First-principles data

Hg₂SnZnPb₄Te₈ in C2/m, no. 12 by DFT-r2SCAN -> average volume per atom 31 A^3/atom
Zn4C4PN7 in P1 by DFT-r2SCAN -> average volume per atom 14 A^3/atom
AlGaRhRuTa₂ in Amm2, no. 38 by HISS -> average volume per atom 15 A^3/atom
Ca₂Sr₅ in C2/c, no. 15 by DFT-PBEsol -> average volume per atom 49 A^3/atom
WTi₂Si₂ in P4/mbm, no. 127 by DFT-PBEsol -> average volume per atom 14 A^3/atom
MnCuCs₂I₆ in I4/mmm, no. 139 by r2SCAN+rVV10 -> average volume per atom 37 A^3/atom
Ni₄Ti₃ZrGe₄ in P4̄3m, no. 215 by PBE0 -> average volume per atom 15 A^3/atom
Cu₂Pt₃Co in Pmm2, no. 25 by DFT-PBEsol -> average volume per atom 13 A^3/atom